First-principles data

a V_O carrying 2 extra H atoms near the interface of HfO2/SiO2 on a Si0.75Ge0.25(001) substrate strained to Si (a-SiO2 region, distance d = 2.8 Å from interface 1, SiO2 on the top Si0.75Ge0.25(001) face) was studied in DFT-r2SCAN (remark: one site in one model; this method missed its lab check), where its Si–H separation at charge state 0 equals 1.465 Å, its harmonic wavenumber of the Si-H stretching vibration for charge state 0 equals 2313 cm-1, its fundamental Si-H stretch frequency (anharmonic), charge state 0 equals 2248 cm-1, its harmonic Si–deuterium stretch wavenumber, q = 0 equals 1664 cm-1 and its anharmonically corrected Si-D stretch wavenumber for charge state 0 equals 1631 cm-1.
a Si DB (N_3 back-bonds) with added H, Si3N4 on polar Al0.25Ga0.75N, near-interface (N-face (000-1) Al0.25Ga0.75N/a-Si3N4 interface 2, 5.1 Å into the Si3N4) was studied in DFT-r2SCAN (remark: one site in one model; this method missed its lab check), where its Si–H separation at charge state 0 equals 1.471 Å, its harmonic wavenumber of the Si-H stretching vibration for charge state 0 equals 2287 cm-1, its fundamental Si-H stretch frequency (anharmonic), charge state 0 equals 2225 cm-1, its harmonic Si–deuterium stretch wavenumber, q = 0 equals 1645 cm-1 and its anharmonically corrected Si-D stretch wavenumber for charge state 0 equals 1613 cm-1.
an O vacancy with added 2 H near the interface of SiO2 on Si0.75Ge0.25(110) strained to Si (0.3 Å into the a-SiO2 from interface 1) was studied in DFT-r2SCAN (remark: one site in one model; this method missed its lab check), where its Si–H separation at charge state 0 equals 1.484 Å, its harmonic wavenumber of the Si-H stretching vibration for charge state 0 equals 2224 cm-1, its fundamental Si-H stretch frequency (anharmonic), charge state 0 equals 2160 cm-1, its harmonic Si–deuterium stretch wavenumber, q = 0 equals 1600 cm-1 and its anharmonically corrected Si-D stretch wavenumber for charge state 0 equals 1567 cm-1.